Calculated properties

Crystal; Symmetry; System; Functional; Result
ScPd; Pm-3m, no. 221; (110)-oriented surface; r2SCAN; E_surf 1.28 J/m2
CsZnBi; P4/nmm; -; r2SCAN+rVV10; K0 19 GPa